Calculated properties

Within HSE06, ordered Sc0.25In0.5Ga0.25N in Pmm2, orthorhombic is found to have a formation energy of -0.34 eV per atom.
Within PBEsol, Li2ScMnSe4 in P2/m, monoclinic is found to have a formation energy of -1.15 eV per atom.
ordered CsAlSe1.5S0.5 in Pm, monoclinic was studied in r²SCAN+D4 (remark: doubtful: it includes the strain energy of another functional's geometry), where its formation energy equals -1.40 eV per atom.
Within LDA, CaGeTe2 in R-3m is found to have a formation energy of -0.83 eV per atom.
Within r2SCAN, CoNiAl2 in P4/mmm is found to have a formation energy of -0.63 eV per atom.
Within MACE-MPA-0 (machine-learned potential), Be5MgS4Te2 in P3m1, trigonal is found to have a formation energy of -0.77 eV per atom.
CrCu3Te2Se2 in Cmm2, orthorhombic was studied in MS-B86bl, where its formation energy equals -0.17 eV per atom.
Sr4Ir4CdInSi2 in I4mm, tetragonal was studied in PBEsol, where its formation energy equals -0.48 eV per atom.
Ba2TiOS3 in Immm was studied in r²SCAN+D3(BJ), where its formation energy equals -2.47 eV per atom.
Cu2HgSiSeTe3 in Cm, monoclinic was studied in BLYP (remark: doubtful: it includes the strain energy of another functional's geometry), where its formation energy equals -0.10 eV per atom.
Within LDA, ZrAl2Si in I4/mmm, tetragonal is found to have a formation energy of -0.52 eV per atom.
MgAu4Sn in F-43m was studied in PBEsol, where its formation energy equals -0.18 eV per atom.
Ba2Cu2STeSe in Cm, monoclinic was studied in r2SCAN, where its formation energy equals -1.35 eV per atom.
ZrPt2Se4Te2 in P-3m1 was studied in optB88-vdW (remark: doubtful: it includes the strain energy of another functional's geometry), where its formation energy equals -0.69 eV per atom.
BeMg3TeS3 in R3m was studied in r²SCAN+D4, where its formation energy equals -1.33 eV per atom.
Within r2SCAN, RbKCd2Sb2 in P-3m1 is found to have a formation energy of -0.52 eV per atom.